Calculated properties

When a gain peak (mostly the antisymmetric deformation of CH3 bonded to Si) in the infrared difference spectrum (after less before, reacting groups only, field normal to the surface, 20 cm-1 line width) of the step SiH3CH3(g) → SiH2CH3* + H* (at the two atoms of one dimer (bare Ge and bare Ge)) on otherwise H-passivated Si(001)-(2×1) surface (supercell cross-section 2.4 nm²) is calculated with r2SCAN+rVV10 (remark: not checked against measurements; this method's intensities are noisy on Si and Ge, and weak ones by twofold or more; the product may have lower forms), the IR intensity increase ΔI per cell, as one line of the same peak height is 11 km/mol.
We ran r2SCAN+rVV10 on a gain peak (mostly the N-H stretch of hydrogen-bonded NH bonded to two Si; the higher in wavenumber of 2 such) in the infrared difference spectrum (after less before, reacting groups only, field normal to the surface, 20 cm-1 line width) of the step N-H* + SiMe3Cl → N-SiMe2Cl* + CH4 on β-Si₃N₄(0001) with 6.0 NH₂/nm² and 6.0 NH/nm² (supercell cross-section 1.5 nm²) (remark: not checked against measurements; the product may have lower forms) and found that its IR intensity increase ΔI per cell, as one line of the same peak height is 18 km/mol.
We ran r2SCAN+rVV10 on a gain peak (mostly the O-H stretch of weakly hydrogen-bonded OH bonded to Si; the lower in wavenumber of 2 such) in the infrared difference spectrum (after less before, reacting groups only, field normal to the surface, 20 cm-1 line width) of the step O-H* + HfCl4 → O-HfCl3* + HCl on α-cristobalite SiO₂(101) surface with 4.9 single silanol groups per nm² (supercell cross-section 1.6 nm²) (remark: not checked against measurements; the product may have lower forms) and found that its IR intensity increase ΔI per cell, as one line of the same peak height is 110 km/mol.